DFT results

r2SCAN meta-GGA predicts that ZnGaSbTe (#160) has a density of 5.548 g/cm³, a mean distance to the nearest neighbour of 2.638 Å, a lattice constant a of 4.327 Å, a lattice constant c of 21.29 Å and a mean distance from the Zn site to its 4 nearest neighbours of 2.656 Å.
r²SCAN+rVV10 predicts that TaNi₂P₂ (#164) has a formation energy of -0.7 eV/atom.